DFT results

Within PBEsol, the (101) face of khatyrkite (Al$_2$Cu) (slab thickness = 7.5 Å) is found to have a nearest-neighbor distance averaged over all atoms of 2.490 Å, a slab thickness between the outermost nuclei of 6.202 Å and a minimum atomic pair distance r$_{min}$ of 2.433 Å.
Within PBE+D3(BJ), a freestanding sheet of monoclinic Sb$_4$S$_3$Te$_3$ (Cm) (1 monolayer) is found to have a nearest-neighbor distance averaged over all atoms of 2.753 Å, a thickness t measured between outermost atomic centres of 7.336 Å, a cell length a of 4.059 Å and a b of 7.023 Å.
a (010)-oriented monoclinic TiMoPt$_2$Ni$_2$ surface (Cm) (slab thickness = 6.8 Å) was studied in PBEsol, where its nearest-neighbor distance averaged over all atoms equals 2.520 Å, its slab thickness between the outermost nuclei equals 5.589 Å and its minimum atomic pair distance r$_{min}$ equals 2.425 Å.
a (010)-oriented orthorhombic MgZn$_3$O$_4$ surface (Amm2) (slab thickness = 7.8 Å) was studied in PBEsol, where its nearest-neighbor distance averaged over all atoms equals 1.888 Å, its slab thickness between the outermost nuclei equals 6.877 Å and its minimum atomic pair distance r$_{min}$ equals 1.843 Å.
Within PBEsol, the (001) surface of PdSi (Pmmn) (15.0 Å film) is found to have a nearest-neighbor distance averaged over all atoms of 2.440 Å, a slab thickness between the outermost nuclei of 13.13 Å and a minimum atomic pair distance r$_{min}$ of 2.368 Å.
a (110)-oriented tetragonal CoNiAl$_2$ surface (P4/mmm) (slab thickness = 9.9 Å) was studied in LDA, where its nearest-neighbor distance averaged over all atoms equals 2.392 Å, its slab thickness between the outermost nuclei equals 8.137 Å and its minimum atomic pair distance r$_{min}$ equals 2.338 Å.
A sheet of Mo2WS3Se3 was studied in PBEsol, where its nearest-neighbor distance averaged over all atoms equals 2.435 Å, its thickness t measured between outermost atomic centres equals 3.229 Å, its cell length a equals 5.551 Å, its average bond length from W to its 6 closest atoms equals 2.457 Å and its average bond length from Mo to its 6 closest atoms equals 2.457 Å.
a (11$\bar{2}$0)-oriented rhombohedral BiSb surface (R3m) (slab thickness = 11.0 Å) was studied in LDA, where its nearest-neighbor distance averaged over all atoms equals 2.900 Å, its slab thickness between the outermost nuclei equals 8.569 Å and its minimum atomic pair distance r$_{min}$ equals 2.811 Å.